DFT results

Crystal	Case	Method	Remark	Result
Co diffusion along the Rh(111)/Ti-terminated TiN(111) coincidence interface	16:13 supercell match, relative rotation 13.9°, with the strain (-0.4% and -0.4%) applied to TiN	r2SCAN	this method missed its lab check; an idealized interface	energy penalty for substitutional occupancy by Co relative to its most stable state there 0.00 eV; relative stability of the Co_Rh–V_Rh pair (energy above the most stable Co state there) 1.40 eV
diffusion of Co along the Ru(0001)–TiN(111) coincidence boundary, TiN being Ti-terminated	16:13 supercell match, relative rotation 13.9°, with the strain (0.3% and 0.3%) applied to TiN	PBEsol	the same calculation in r2SCAN missed its lab check; an idealized interface	energy penalty for substitutional occupancy by Co relative to its most stable state there 0.00 eV; relative stability of the Co_Ru–V_Ru pair (energy above the most stable Co state there) 1.90 eV; ΔE_int for Co (interstitial or interstitialcy, relative to the most stable Co state there) 2.74 eV